Calculated properties

* an isolated pair of neutral Rb and Hf atoms, lowest electronic state found, relative to the separate atoms: scalar-relativistic ωB97M-V (remark: not checked against measurements; lacks spin-orbit coupling, which matters here) interaction energy (1.1 Å apart) 146.8 eV, interaction energy (1.2 Å apart) 97.85 eV, interaction energy (1.3 Å apart) 66.34 eV, interaction energy (1.4 Å apart) 45.53 eV, interaction energy (1.5 Å apart) 31.64 eV, interaction energy (1.6 Å apart) 22.09 eV
* isolated system of one neutral sulfur atom and one neutral cadmium atom, lowest state found, referenced to the free atoms: scalar-relativistic CCSD(T) (remark: not checked against measurements) interaction energy (0.6 Å apart) 820.7 eV, interaction energy (0.7 Å apart) 499.6 eV, interaction energy (0.8 Å apart) 297.6 eV, interaction energy (0.9 Å apart) 179.6 eV, interaction energy (1 Å apart) 111.5 eV, interaction energy (1.1 Å apart) 71.18 eV
* an isolated pair of neutral Zn and Ba atoms, lowest electronic state found, relative to the separate atoms: scalar-relativistic PBE0 (remark: not checked against measurements) interaction energy (2.2 Å apart) 2.801 eV, interaction energy (2.4 Å apart) 1.686 eV, interaction energy (2.6 Å apart) 0.962 eV, interaction energy (2.8 Å apart) 0.554 eV, interaction energy (3 Å apart) 0.372 eV, interaction energy (3.25 Å apart) 0.131 eV
* an isolated pair of neutral Si and Ir atoms, lowest electronic state found, relative to the separate atoms: scalar-relativistic PBE0 (remark: not checked against measurements; lacks spin-orbit coupling, which matters here) interaction energy (1.5 Å apart) 6.297 eV, interaction energy (1.6 Å apart) 1.581 eV, interaction energy (1.8 Å apart) -3.279 eV, interaction energy (2 Å apart) -4.819 eV